## La2Pd4GeAs3 (C222, orthorhombic)
HSE12s results
density of states within about 0.4 eV of the Fermi level: 0.337 states/eV per atom

## CsCl-type NiAl, Zn substituting for Al (Zn_Al), 6.25% Zn
LDA results
density of states within about 0.4 eV of the Fermi level: 0.454 states/eV per atom